First-principles data

Task: estimate the DFT-PBEsol result for Hf₂Zr₃O₁₀ (R3̄m, No. 166) (at a pressure of 6 GPa).
Answer: volume 10.5 Å³/atom

Task: estimate the DFT-r2SCAN result for NaCl-type SrTe.
Answer: density 4.731 g/cm³, mean distance to the nearest neighbour 3.355 Å, lattice constant a 6.711 Å and mean distance from the Te site to its 6 nearest neighbours 3.355 Å
In the lab, SrTe (Fm-3m) shows a density of 4.83 g/cm³ (rock-salt) and a = 6.66 Å (cF8).

Task: estimate the PET-OMAD-S (machine-learned potential) result for Al4N3As (Pmm2).
Answer: formation energy -0.99 eV/atom

Q: What does DFT-PBEsol give for Zr₃TiZn₈ (R3m, No. 160) (+2.25% [0001] uniaxial strain)?
A: The volume is 15.8 Å³/atom.

Task: estimate the DFT (LDA) result for PtNiSi₂ (Pmc2₁, No. 26) (biaxially strained by +1% in the (010) plane).
Answer: density of states within about 0.2 eV of the Fermi level 0.232 states/eV per atom, energy relative to the unstrained cell 2.376 meV/atom and mean in-plane stress, positive in tension 2.970 GPa

Task: estimate the DFT-PBE result for a sheet of TiSnS₄ (strained +1.2% along both in-plane axes).
Answer: mean distance to the nearest neighbour 2.494 Å, height between the outermost atoms 2.867 Å, shortest distance from S to its first shell of neighbours 2.461 Å and longest distance from S to its first shell of neighbours 2.640 Å

Q: What does PET-OMat-S (machine-learned potential) give for InGaAlN3 (Cm)?
A: The shear modulus (Hill average) is 87.21 GPa, the Young's modulus (Hill average) is 220.1 GPa, the Poisson's ratio (Hill average) is 0.262, the Vickers hardness (empirical estimate) is 13.17 GPa, the longitudinal speed of sound in a polycrystal is 6.998 km/s and the transverse speed of sound in a polycrystal is 3.976 km/s.

Task: estimate the DFT-PBE result for Li2ClF (P4/mmm) (+3% uniaxial strain along [100], other dimensions held).
Answer: mean distance to the nearest neighbour 2.320 Å, shortest distance from Li to its first shell of neighbours 2.320 Å and longest distance from Li to its first shell of neighbours 2.421 Å